DFT results

ordered CdS0.5Se0.5 (space group R3m) / r²SCAN / V/N 27 Å3/atom
Ti4MnCo (space group P2/m) / HSE / V/N 14 Å3/atom